Computed values

compound	system	method	remark	result
clean Ge(001)-(2×1)	neutral N atom on Ge's site, 1.28 nm² cell	rev-vdW-DF2//r2SCAN+rVV10	r2SCAN+rVV10 missed its lab check; includes a rearrangement of the surface	E(layer 3, between dimer rows) − E(layer 9) 0.19 eV
clean Sb-terminated Si(001)-(2×1)	neutral S atom on Si's site, 2.36 nm² cell	r2SCAN+rVV10	this method missed its lab check; includes a rearrangement of the surface; may include the trapping of the dopant's carrier	E(layer 3, between dimer rows) − E(layer 9) -0.07 eV; E_seg, 9th → 3rd layer, under a dimer row (negative if favorable) -0.24 eV